- otherwise H-covered Si(001)-2×1, band of the Ge-B stretch of BH2 bonded to Ge and Si (mixed with the bend of SiH bonded to B and two Si; one mode per cell) at the reacting site after the step BH3(g) → BH2* + H* (at the two atoms of one dimer (bare Si and bare Ge)), 2.4 nm² cell: r²SCAN+rVV10 (remark: not checked against measurements; this method's intensities are noisy on Si and Ge, and weak ones by twofold or more; the product may have lower forms) I_IR per cell (E ⊥ surface) 0.9 km/mol
- β-Si3N4(0001) (NH2: 6.0 nm⁻², NH: 6.0 nm⁻²), band of the antisymmetric Si-N stretch of NH bonded to two Si (one mode per cell) at the reacting site before the step N-H* + Hf(NEtMe)4 → N-Hf(NEtMe)3* + HNEtMe, slab model with a cell area of 1.5 nm²: GGA-PBEsol (remark: not checked against measurements; less sure, as it couples to atoms that were held) I_IR per cell (E ⊥ surface) 2.0 km/mol
- α-cristobalite SiO2(101) with 4.9 NH2 per nm², band of the rock of NH2 bonded to Si (2 modes per cell) at the reacting site after the step N-H* + Hf(NEtMe)4 → N-Hf(NEtMe)3* + HNEtMe, 1.6 nm² cell: rev-vdW-DF2 (remark: not checked against measurements; one of several forms of this termination; the product may have lower forms) I_IR per cell (E ⊥ surface) 18 km/mol
- hydroxylated monoclinic HfO2(-111), with 2.3 terminal OH and 2.3 bridging OH per nm², band of the bend of OH bonded to two Hf (the highest in wavenumber of 4 such; one mode per cell) at the reacting site after the step O-H* + Hf(OMe)4 → O-Hf(OMe)3* + MeOH, 1.3 nm² cell: GGA-PBEsol (remark: not checked against measurements; the product may have lower forms) I_IR per cell (E ⊥ surface) 2.4 km/mol
- hydroxyl-covered wurtzite-type ZnO(0001) with 5.6 bridged OH groups per nm², band of the antisymmetric Mo-O stretch of O bonded to Mo and Zn (one mode per cell) at the reacting site after the step O-H* + MoO2Cl2 → O-MoO2Cl* + HCl, slab model with a cell area of 1.1 nm²: r²SCAN+rVV10 (remark: not checked against measurements; the slab has an unscreened polarization field; the product may have lower forms) I_IR per cell (E ⊥ surface) 0.6 km/mol
- Ge(100)-(2×1), with one OH and one H on each dimer, and every OH on the same side of the row, band of the torsion of OH bonded to Ge (the higher in wavenumber of 2 such; one mode per cell) at the reacting site after the step O-H* + Hf(NEtMe)4 → O-Hf(NEtMe)3* + HNEtMe, 1.3 nm² cell: GGA-PBEsol (remark: not checked against measurements; the product may have lower forms; rough, from few k-points) sum of the two in-plane components of the infrared intensity per cell 46 km/mol
- clean Si0.5Ge0.5(001)-2×1, band of the bend of SiH bonded to two Ge and Si (2 modes per cell) at the reacting site after the step GeH4(g) → GeH3* + H* (at the two atoms of one dimer (bare Si and bare Si)), slab model with a cell area of 2.5 nm²: GGA-PBEsol (remark: not checked against measurements; the product may have lower forms) I_IR per cell (E ⊥ surface) 0.3 km/mol
- adsorbate-free W(110), band of the in-plane vibration of H bonded to three W (mixed with the up-and-down vibration of H bonded to three W; the higher in wavenumber of 2 such; one mode per cell) at the reacting site before the step Cl* + H* → HCl (earlier: HCl dissociates at a bond to H), slab model with a cell area of 1.1 nm²: r²SCAN+rVV10 (remark: not checked against measurements) I_IR per cell (E ⊥ surface) 0.1 km/mol
- amorphous Ta2O5 with 4.7 OH per nm², band of the Ta-O stretch of OH bonded to Ta (the higher in wavenumber of 2 such; 3 modes per cell), 1.3 nm² cell: GGA-PBEsol (remark: not checked against measurements; one small patch, and a learned potential made the glass; rough, from few k-points) sum of the two in-plane components of the infrared intensity per cell 72 km/mol
- α-Al2O3(0001) (hydroxylated, bridging OH: 15.3 nm⁻²), band of the O-H stretch of OH bonded to two Al (the higher in wavenumber of 2 such; 3 modes per cell) at the reacting site before the step O-H* + MoCl5 → O-MoCl4* + HCl, slab model with a cell area of 1.4 nm²: rev-vdW-DF2 (remark: not checked against measurements) I_IR per cell (E ⊥ surface) 30 km/mol
- clean Si0.75Ge0.25(001)-2×1, band of the wag of SiH2 bonded to two Si (mixed with the twist of SiH2 bonded to two Si; one mode per cell) at the reacting site after the step Si2H6(g) → Si2H5* + H* (at the two atoms of one dimer (bare Si and bare Si)), 2.4 nm² cell: r²SCAN+rVV10 (remark: not checked against measurements; this method's intensities are noisy on Si and Ge, and weak ones by twofold or more; the product may have lower forms) I_IR per cell (E ⊥ surface) 0.9 km/mol
- adsorbate-free Ru(0001), band of the rock of CH3 bonded to Si (mixed with the rock of CH3 bonded to Ru and Si; one mode per cell) at the reacting site before the step Cl* + SiMe3* → SiMe3Cl (earlier: SiMe3Cl dissociates at its bond to Cl), slab model with a cell area of 1.0 nm²: r²SCAN+rVV10 (remark: not checked against measurements) I_IR per cell (E ⊥ surface) 0.6 km/mol